Calculated properties

According to r2SCAN+rVV10, the band of the Si-O stretch of OH bonded to Si (mixed with the bend of CH bonded to two C and Hf; motion of the slab's own bonds; the lower in wavenumber of 2 such; 2 modes per cell) at the reacting site after the step O-H* + HfCp(NMe2)3 → O-Hf(C5H5)(NMe2)2* + HNMe2 on α-cristobalite SiO₂(101) slab bearing 4.9 single silanols (≡Si-OH) per square nanometer of surface (1.6 nm² per periodic cell) (remark: such values missed their lab check in r2SCAN+rVV10; the product may have lower forms) has an intensity-weighted harmonic frequency ΣI_iω_i/ΣI_i of 910 cm^-1.
At the r2SCAN+rVV10 level, a short-circuited metal-insulator-metal stack (metal: Mo(110), insulator: wurtzite Al₀.₆₇Sc₀.₃₃N(0001)) (8 cation planes thick, ordered alloy with zigzag chains of the rarer cation, bcc Mo strained to fit the film, abrupt single-domain model, with 2/3 N added for each outermost cation at its top interface, polarized away from the top interface, planes counted from the interface that the polarization points away from) (remark: not checked against measurements; an electrode reconstructed) shows an out-of-plane component of the cation–anion relative polar displacement for cation layer 7 of 0.49 Å and an out-of-plane component of the cation–anion relative polar displacement for cation layer 8 of 0.52 Å.
According to detailed balance with unit sticking on RPBE//rev-vdW-DF2, adsorbed CH₂NH on Si-terminated Mo₃Si(110) (remark: the same calculation in rev-vdW-DF2 missed its lab check on binding energies) has a log10(k_des/s⁻¹) at 200 °C of 8.8, a log10(k_des/s⁻¹) at 300 °C of 10.3 and a log10(k_des/s⁻¹) at 400 °C of 11.4.
According to HISS, an interstitial hydrogen atom (Hᵢ) in monoclinic hafnium dioxide in P2₁/c, #14 (N↑ − N↓ equivalent to 0 μB at q = +1 and 1 μB at q = 0, higher-lying local minimum at q = 0) (remark: one charge is never the lowest (negative U); this method missed its lab check) has an ε(+1/0) − E_v of 6.23 eV and an E_c − ε(+1/0) of 0.35 eV.
At the PW6B95-D3(BJ)//ωB97X-D3(BJ) level, the reactant complex of the gas-phase ligand exchange AlCl3 + SiH(CH3)3 → AlHCl2 + SiCl(CH3)3 (singlet) (remark: not checked against measurements) shows an enthalpy change from the free reactants at 298 K of -62.9 kJ mol⁻¹.
At the r2SCAN+rVV10//rev-vdW-DF2 level, gaseous In3(C2H6Sb)3(Me)6 in the saturated vapor over solid In3(C2H6Sb)3(Me)6 (C2H6Sb has SMILES [CH3][Sb-][CH3]) (molecular crystal, space group P21/c, 4 formula units per primitive cell) (remark: the same calculation in rev-vdW-DF2 missed its lab check on differences between like compounds; melting and decomposition are ignored; a very soft mode may overstate the entropy and pressure) shows an equilibrium mole fraction at the temperature corresponding to a vapor pressure of 1 mmHg of 1.
According to transition-state theory on rev-vdW-DF2//r2SCAN+rVV10, the reaction [C5H14NSi]* + HfCp(NMe2)3 → NMe2* + [C5H14NSi]Hf(C5H5)(NMe2)2* (HfCp(NMe2)3 = (cyclopentadienyl)tris(dimethylamido)hafnium) at a full inhibitor layer of (dimethylamino)trimethylsilane (bound by SiMe3(NMe2) → SiC5H14N* + ½ H2; 1.9 per nm²) on bare Ru(0001) surface (supercell area 1.57 nm², p_gas = 10 Pa) (remark: not checked against measurements; from a constrained structure, not a true saddle; with estimated vibrations) has a log10(k/s⁻¹) from the adsorbed state at 250 °C of -16.7.
According to ωB97X-D3(BJ), gaseous HfCpCl2 (name: dichloro(cyclopentadienyl)hafnium) has a distance from the Hf centre to the nearest ligand C atom of 2.435 Å, a largest Hf–C separation between centre and ligand of 2.491 Å, a center-to-ligand Hf-Cl separation of 2.359 Å, a bond angle ∠(Cl–Hf–Cl) of 116 degrees, a narrowest Cl-Hf-Cp angle of 120 degrees and a ∠(Cl–Hf–Cp)_max of 124 degrees.